Calculated properties

LAK predicts that ZrTiS2Se2 (space group P3m1) (remark: doubtful: the gap is so narrow that the bands may be inverted) has a m_h* (harmonic average over directions) of 0.273 m_e.